{"compound": "surface-bound SiF on the (110) facet of molybdenum", "system": "1.12 nm² cell", "method": "r2SCAN+rVV10//rev-vdW-DF2", "adlayer energy of formation normalized per adsorbate, 0.9 adsorbates per nm², reference gases HF, SiH4 and H2 [eV]": -2.83, "adlayer energy of formation normalized per adsorbate, 3.6 adsorbates per nm², reference gases HF, SiH4 and H2 [eV]": -2.87, "adlayer energy of formation normalized per adsorbate, 7.1 adsorbates per nm², reference gases HF, SiH4 and H2 [eV]": -2.89, "adlayer energy of formation normalized per adsorbate, 8.9 adsorbates per nm², reference gases HF, SiH4 and H2 [eV]": -2.77, "adlayer energy of formation normalized per adsorbate, 10.7 adsorbates per nm², reference gases HF, SiH4 and H2 [eV]": -2.66, "adlayer energy of formation normalized per adsorbate, 12.5 adsorbates per nm², reference gases HF, SiH4 and H2 [eV]": -2.42}
{"compound": "MnP-type NiSi", "space_group": "No. 62", "system": "magnesium dopant on a nickel site", "method": "PBEsol", "remark": "not checked against measurements", "V_rel [Å³]": 9.9, "formation energy sensitivity to equibiaxial tensile strain in the (001) plane, ∂E_form/∂ε [meV/%]": -133, "formation energy change per unit tensile strain under [100] uniaxial stress [meV/%]": -33}
{"compound": "Mo(110) (clean) vs. a-SiO2 (4.1 OH nm⁻²)", "system": "initial uptake of HfCl4 after the inhibitor acetic acid (100 Pa; a layer with a one-molecule gap in each cell wherever it stays), precursor at 10 Pa", "method": "transition-state theory on rev-vdW-DF2//r2SCAN+rVV10 (no better than guessing on published processes)", "remark": "this method missed its lab check on sticking probabilities; first steps on ideal surfaces, not a film's selectivity; one patch of a glass that a learned potential made; the slab has a lower form; this approach missed its lab check on selectivity; uptake on SiO2 may be too low", "base-10 logarithm of the uptake rate on Mo(110) relative to SiO2 at 150 °C": 1.4}
{"compound": "P-doped Ru(0001)/bcc Ta(110) coincidence interface", "system": "substituting on the most compressed Ru site, one solute atom per 0.76 nm², matched at 6:5 surface cells, rotated by 19.5°, Ta strained by 0.2% and -1.8%", "method": "r2SCAN", "remark": "not checked against measurements; an idealized interface, with no sites tried inside the Ta", "solute segregation energy, referenced to a substitutional site in bulk Ru (negative values favour segregation) [eV]": -0.15}